Simulation summary

- tetragonal (P42/nmc) ZrO2 with Mg on 3.12% of the cation sites and compensating vacancies on 1.56% of the O sites, clamped to the polar phase's (001) plane at -2% biaxial strain, in its own lowest orientation, one quasi-random Zr31MgO63 cell: HSE06 on r2SCAN+rVV10 geometries (remark: not checked against measurements) calculated band gap Eg (counting any defect levels) 5.5 eV
- ZnInGaO4 (indium gallium zinc oxide) [R3m, rhombohedral], Sc_{Ga} center, ordered model, neutral: DFT (r2SCAN) distance of the scandium atom from its nominal lattice position 0.02 Å
- Ca3Ni7B2 [R-3m, rhombohedral], r2SCAN structure: PBEsol + Boltzmann transport with a constant relaxation time (remark: the same calculation in r2SCAN missed its lab check on Hall coefficients for a constant mean free path; so anisotropic that a polycrystal's value can lie far from the mean) low-field ordinary Hall constant at 295 K for a field applied along the a direction (positive if hole-like) -10.3 ×10⁻¹⁰ m³/C, ordinary Hall coefficient R0 in the low-field limit (T = 295 K, H ∥ c, negative for electrons) 5.10 ×10⁻¹⁰ m³/C, direction-averaged ordinary low-field Hall coefficient RH at 295 K (negative for electrons) -5.17 ×10⁻¹⁰ m³/C
- CCHCHCHCO* + O* → CCHCCHCO* + OH* step on the (0001) surface of Co: optB88-vdW//rev-vdW-DF2 (remark: the same calculation in rev-vdW-DF2 missed its lab check) reaction barrier referenced to the separately adsorbed reactants 1.48 eV
- Si(100)-(2×1)-H with singly H-terminated dimer atoms, reaction Si-H* + AlMe2(OiPr) → Si-AlMe(OiPr)* + CH4 (ligand exchange on a hydrogen-ended surface), 1.18 nm² cell: r2SCAN+rVV10 TS distance between the H and C atoms that become bonded 1.53 Å, TS distance between the Al and Si atoms that become bonded 2.67 Å, transition-state interatomic distance of the Si–H bond broken in the reaction 1.86 Å, transition-state interatomic distance of the Al–C bond broken in the reaction 2.09 Å, lower bound on the size of the imaginary frequency along the reaction coordinate at the TS 1151 cm-1
- freestanding monolayer h-BN with Cd substituted at the B site: hybrid DFT (HSE06) (remark: depends on the cell's size; a lower bound, as the guest's own compounds aren't counted; not checked against measurements) neutral-state formation energy at B-rich chemical potentials, with hexagonal close-packed cadmium as the Cd source 8.72 eV, neutral-state formation energy at N-rich chemical potentials, with hexagonal close-packed cadmium as the Cd source 6.05 eV
- amorphous indium-zinc oxide (1:2 In:Zn), O atom (bonded to 1 In and 3 Zn; 3.88 Å from the defect) at an O vacancy (charge +2; the missing O was bonded to 3 In and 2 Zn; nearest metals Zn at 2.2 Å, In at 2.4 Å, In at 2.4 Å, Zn at 2.4 Å and In at 2.6 Å): DFT (r2SCAN) (remark: such values missed their lab check; a learned potential made the glass) ¹⁷O quadrupolar coupling constant C_Q -3.11 MHz, asymmetry parameter of the nuclear quadrupole interaction 0.15
- NaCl (sodium chloride) [Fm-3m, cubic], cleavage along the (100) plane, cut between atomic planes 2.80 Å apart, with Na and Cl outermost on both sides: DFT (r2SCAN) tensile stress across the cleavage plane when rigidly opened by 1.4 Å 1.21 GPa, tensile stress across the cleavage plane when rigidly opened by 1.9 Å 0.76 GPa, tensile stress across the cleavage plane when rigidly opened by 2.6 Å 0.38 GPa, tensile stress across the cleavage plane when rigidly opened by 3.6 Å -0.17 GPa
- wurtzite AlN doped with 33.3% Y on the cation sites, (0001) film at -3% biaxial strain, one quasi-random Al32Y16N48 cell, single domain: DFT-PBEsol (remark: the same calculation in r2SCAN+rVV10 missed its lab check) d33,f along the film normal 5.36 pm/V
- SiMe3F adsorbed on bare NiAl(110), coverage 1.08 per nm², intact: r2SCAN+rVV10 (remark: this method missed its lab check) adsorption energy, defined as E(adsorbate/surface) − E(surface) − E(free adsorbate) -0.48 eV
- HfN [Fm-3m], slip by 1/2[1-10] on (110): DFT (r2SCAN) (remark: not checked against measurements) unstable stacking-fault energy, relaxed only along the normal 1368 mJ/m², normalised shear displacement at the peak of the γ-line, out-of-plane relaxation only 0.31, τ_max (relaxed only along the normal) 24.57 GPa
- gas-phase reaction CH3C(NH)NH2 → CH3CN + NH3: rev-vdW-DF2//PBE0-D3(BJ) (remark: the same calculation in ωB97M-V missed its lab check on main-group barriers) ΔH‡_298 (single step) 243.6 kJ/mol
- Lu-doped rocksalt Ga0.75Sc0.25N with 16.7% of the cation sites substituted, stress-free, one quasi-random Ga28Sc12Lu8N48 cell: DFT-PBEsol (remark: the same calculation in r2SCAN+rVV10 missed its lab check) energy referenced to the wurtzite polymorph 244.9 meV per formula unit
- atomic F adsorbed on GaN(0001), with three F for every four top Ga atoms, coverage 0.95 per nm²: HSE06-D3//r2SCAN+rVV10 (remark: not checked against measurements; the program warned about an electronic state; a self-trapped state could be lower; the gap nearly closes, so it's sensitive to the cell and method; the slab has an unscreened polarization field; a bond of the surface opens) adsorption energy, defined as E(adsorbate/surface) − E(surface) − E(free adsorbate) -1.77 eV, E_ads (vs. ½ F2) -1.00 eV
- NiCl2(10-14), top Ni atom (originally bonded to 5 Cl) carrying 2 OCH3 (the surface has 2 Cl fewer), 1.44 nm² cell: r2SCAN+rVV10 Bader charge q of the nickel atom 1.18 e, total Bader charge on the ligands -1.20 e, outward atomic displacement of Ni -0.14 Å, d_min(Ni–surface) 2.30 Å, Nb(Ni–surface), remaining 3
- Ag [Fm-3m], in tension along [110], other stresses relaxed: DFT (r2SCAN) relative change in volume ΔV/V0 under 1% tensile strain 0.2 %, relative change in volume ΔV/V0 under 2.5% tensile strain 0.6 %, relative change in volume ΔV/V0 under 5% tensile strain 1.0 %, relative change in volume ΔV/V0 under 6.2% tensile strain 1.2 %, relative change in volume ΔV/V0 under 6.9% tensile strain 1.3 %, relative change in volume ΔV/V0 under 7.5% tensile strain 1.4 %